Computed values

hybrid DFT (HSE06) predicts that MoTeO6 [P21] has a calculated band gap of 3.77 eV.

DFT (r2SCAN) gives Sc6Al4N3 [C2/m] a calculated band gap of 0.00 eV.